First-principles data

| Compound | Space group | System | Functional | Result |
|---|---|---|---|---|
| RuLu2LiO6 | P21/c | -0.8% strain applied along the [010] axis | DFT-HSE06 | a-axis lattice constant 5.203 Å; length of lattice vector b 5.525 Å; length of lattice vector c 9.107 Å; calculated density 8.404 g cm⁻³; average nearest-neighbour interatomic distance 1.997 Å; shortest center-to-vertex distance in the Lu coordination polyhedron 2.183 Å |
| VTi3CN3 | Pmm2 | - | DFT-r2SCAN | a-axis lattice constant 2.979 Å; length of lattice vector b 4.216 Å; length of lattice vector c 5.981 Å; calculated density 5.495 g cm⁻³; average nearest-neighbour interatomic distance 2.084 Å |